Compound & Case & Method & Remark & Minimum removal energy over the sites sampled, any ligands coming from the surface [eV] \\
\hline
originally adsorbate-free amorphous InGaZnO$_{4}$ following oxygen-to-bromine exchange (0.9 O removed per nm², 2 Br added per O removed) & removal of one surface atom as ZnBr2(g), surface unit cell of 1.16 nm² & RPBE//r²SCAN+rVV10 & not checked against measurements; an upper bound; one patch of a glass that a learned potential made & 2.76 \\
Mo(110)-(2×1)-O (0.5 ML, threefold hollow sites) after adsorption of 10.7 F atoms/nm² & removal of one surface atom as MoF3(g), surface unit cell of 1.12 nm² & rev-vdW-DF2//r²SCAN+rVV10 & not checked against measurements; a rebuilt layer, which a real surface needn't reach; an upper bound & 2.43 \\
Si(110)-H surface (one H on each top Si atom) at an adsorbed HCl coverage of 3.2 per nm² & removal of one surface atom as SiCl2(g), surface unit cell of 1.25 nm² & rev-vdW-DF2//r²SCAN+rVV10 & not checked against measurements; a rebuilt layer, which a real surface needn't reach; an upper bound & 1.57 \\
Si$_{0.5}$Ge$_{0.5}$(100)(2×1) with one H on each dimer atom and 2.4 HF per nm² adsorbed onto it & removal of one surface atom as SiF3(g), surface unit cell of 1.23 nm² & r²SCAN+rVV10 & not checked against measurements; a rebuilt layer, which a real surface needn't reach; an upper bound; one random arrangement of the alloy & 3.08 \\
bare Cu(111) following nitrogen adsorption, 6.1 × 10¹⁴ cm⁻² N added & removal of one surface atom as Cu(g), surface unit cell of 0.66 nm² & r²SCAN+rVV10 & not checked against measurements; a rebuilt layer, which a real surface needn't reach; an upper bound & 3.54 \\
initially bare monoclinic HfO2(-111), after replacing 6.9 O per nm² by 2 Cl each & removal of one surface atom as HfCl4(g), 1.31 nm² cell & rev-vdW-DF2//r²SCAN+rVV10 & not checked against measurements; a rebuilt layer, which a real surface needn't reach; an upper bound & 0.71 \\
AlN(10-10), with one NH2 on each top Al and one H on each top N, after adsorbing 8.6 HF per nm² & removal of one surface atom as NH3(g), surface unit cell of 0.93 nm² & rev-vdW-DF2//r²SCAN+rVV10 & not checked against measurements; a rebuilt layer, which a real surface needn't reach; an upper bound & 0.99 \\
initially bare MgO(100), after adsorbing 5.7 HCl per nm² & removal of one surface atom as H2O(g), 1.41 nm² cell & rev-vdW-DF2//r²SCAN+rVV10 & not checked against measurements; a rebuilt layer, which a real surface needn't reach; an upper bound & 2.12 \\
initially clean bixbyite Y$_{2}$O$_{3}$(111) with 4.6 O atoms per nm² each replaced by 2 Cl & removal of one surface atom as YCl3(g), surface unit cell of 1.94 nm² & r²SCAN+rVV10 & not checked against measurements; a rebuilt layer, which a real surface needn't reach; an upper bound & 4.46 \\
initially bare β-Si3N4(10-10), after replacing 3.0 N per nm² by 3 Cl each & removal of one surface atom as SiCl4(g), 1.32 nm² cell & HSE06//r²SCAN+rVV10 & not checked against measurements; a rebuilt layer, which a real surface needn't reach; an upper bound; this coverage is unstable against its neighbours, or a lower structure was missed & 4.71 \\
bare W(110) following chlorine adsorption, 14.2 × 10¹⁴ cm⁻² Cl added & removal of one surface atom as WCl4(g), surface unit cell of 0.85 nm² & r²SCAN+rVV10 & not checked against measurements; a rebuilt layer, which a real surface needn't reach; an upper bound & 0.89 \\
HF/hydroxylated m-ZrO$_{2}$($\bar{1}$11), θ(HF) = 1.5 nm⁻², bridging OH before adsorption 4.5 nm⁻² & removal of one surface atom as H2O(g), surface unit cell of 1.33 nm² & r²SCAN+rVV10 & not checked against measurements; a rebuilt layer, which a real surface needn't reach; an upper bound & 1.23 \\